First-principles data

With r²SCAN+rVV10, we obtain for a surface O atom (bonded to 2 Al, and to Al of the adsorbate; level with the adsorbate-free surface's top heavy atom) beside the adsorbed product of the step O-AlMeCl* + O3 → O-AlCl(CH2-OOOH)* (earlier: AlMe2Cl monomer binds at O-H and loses Me as CH4) on hydroxylated α-Al2O3(0001), with 15.3 bridging OH per nm² (coverage 0.73 per nm²) (remark: the product may have lower forms) a minimum O–Al bond length of 1.79 Å, an O-Al bond length (max) of 1.88 Å and a length of the O-Al bond to the adsorbed species of 1.73 Å.